Computed values

Ti2Pt3S4Se6 (No. 156), P = 4 GPa; GFN1-xTB (tight binding); DOS within ~0.4 eV of E_F: 0.975 states/eV per atom
Ta3WAl12 (Immm), +2% biaxial strain in the (001) plane; DFT (r2SCAN); DOS within ~0.4 eV of E_F: 0.265 states/eV per atom; strain-induced change in total energy: 13.47 meV atom⁻¹; mean in-plane stress (negative in compression): 6.738 GPa
AlBNP (No. 156); DFT (r2SCAN); DOS within ~0.4 eV of E_F: 0.122 states/eV per atom
WSn2O6 (No. 136); HLE17; DOS within ~0.4 eV of E_F: 0.284 states/eV per atom
SrCaNi8Sn4 (I422), +0.8% biaxial strain in the (110) plane; TPSS; DOS within ~0.4 eV of E_F: 0.732 states/eV per atom
Ru4Rh2NiAl7 (C2/m), at 12 GPa; DFT (r2SCAN); DOS within ~0.4 eV of E_F: 0.265 states/eV per atom
Zr2TiCo3Cu6 (No. 69), biaxial ε_∥ = -1.6%, (001) plane; HISS; DOS within ~0.4 eV of E_F: 0.246 states/eV per atom
In4GaAlN3As3 (No. 8); DFT (r2SCAN); DOS within ~0.4 eV of E_F: 0.144 states/eV per atom
Co8ZnInAl6 (No. 69); DFT (r2SCAN); DOS within ~0.4 eV of E_F: 0.382 states/eV per atom
HfPd6Al (No. 65), P4/mmm site ordering; DFT (r2SCAN); DOS within ~0.4 eV of E_F: 0.415 states/eV per atom
Sc4GeSe3 (No. 13); AM05; DOS within ~0.4 eV of E_F: 0.439 states/eV per atom
Zr2FePd (No. 123), magnetic ordering: 120° spiral; DFT (PBEsol); DOS within ~0.4 eV of E_F: 1.048 states/eV per atom
CuPbF6 (R-3); DFT (PBEsol); DOS within ~0.4 eV of E_F: 0.267 states/eV per atom; spin polarization near the Fermi level: -96.52 %; maximum local spin moment: 0.762 Bohr magnetons
Ag2ZnAsSeS3 (No. 1); DFT (r2SCAN); DOS within ~0.4 eV of E_F: 0.292 states/eV per atom
DyCuPb (No. 216); DFT (r2SCAN); DOS within ~0.4 eV of E_F: 1.487 states/eV per atom; spin polarization near the Fermi level: -87.38 %; maximum local spin moment: 4.809 Bohr magnetons
HfPt4Te10 (C2/m), at 3 GPa; r2SCAN+D3(BJ); DOS within ~0.4 eV of E_F: 0.338 states/eV per atom
MnRu2Ga (R-3m), +1.5% biaxial strain in the (10-10) plane; HSE12s; DOS within ~0.4 eV of E_F: 0.452 states/eV per atom; maximum local spin moment: 4.118 Bohr magnetons
Al3In3P2N3Sb (No. 25), biaxial ε_∥ = -0.5%, (100) plane; DFT (PBEsol); DOS within ~0.4 eV of E_F: 0.256 states/eV per atom; strain-induced change in total energy: 0.506 meV atom⁻¹; mean in-plane stress (negative in compression): -0.622 GPa
Nb2SeS (No. 8), biaxially strained by +2% in the (001) plane, cell otherwise fixed; DFT (PBEsol); DOS within ~0.4 eV of E_F: 0.670 states/eV per atom; strain-induced change in total energy: 15.76 meV atom⁻¹; mean in-plane stress (negative in compression): 7.805 GPa
BaCaCu8Sb4 (No. 12); r2SCAN-L; DOS within ~0.4 eV of E_F: 0.376 states/eV per atom
Nb4Ni3PtSi8 (No. 121); DFT (PBEsol); DOS within ~0.4 eV of E_F: 0.549 states/eV per atom
Bi10Te3 (No. 166); r2SCAN+D3(BJ); DOS within ~0.4 eV of E_F: 0.150 states/eV per atom
La2NiAs (No. 62); hybrid DFT (HSE06); DOS within ~0.4 eV of E_F: 0.578 states/eV per atom
SrLaZn2Si2 (No. 51); DFT (r2SCAN); DOS within ~0.4 eV of E_F: 0.465 states/eV per atom
Au5Ni4 (C2/m), no spin; DFT (r2SCAN) (remark: doubtful); DOS within ~0.4 eV of E_F: 1.501 states/eV per atom
4H(b)-TaSe2, uniaxially strained by -2.4% along [11-20]; rev-vdW-DF2; DOS within ~0.4 eV of E_F: 0.542 states/eV per atom; strain-induced change in total energy: 5.361 meV atom⁻¹; uniaxial normal stress (compression negative): -3.498 GPa
ZrCr2Pd9 (No. 123); DFT (r2SCAN); DOS within ~0.4 eV of E_F: 0.875 states/eV per atom; spin polarization near the Fermi level: 39.86 %; maximum local spin moment: 3.454 Bohr magnetons
NbMoWReSe8 (No. 25); TM; DOS within ~0.4 eV of E_F: 0.426 states/eV per atom
Sr2Cu2BiSb (No. 115); BEEF-vdW; DOS within ~0.4 eV of E_F: 0.073 states/eV per atom
Zr2NbReS8 (Imm2), +0.75% uniaxial strain along [001]; r2SCAN+D3(BJ); DOS within ~0.4 eV of E_F: 0.291 states/eV per atom; strain-induced change in total energy: 0.466 meV atom⁻¹; uniaxial normal stress (compression negative): 1.039 GPa
Ag2CuSnTe4 (Fmm2); DFT (PBEsol); DOS within ~0.4 eV of E_F: 0.422 states/eV per atom
Hf2ZrVO8 (No. 111); PBEsol+SOC; DOS within ~0.4 eV of E_F: 0.221 states/eV per atom; maximum local spin moment: 0.934 Bohr magnetons; maximum on-site orbital magnetic moment (absolute value): 0.027 Bohr magnetons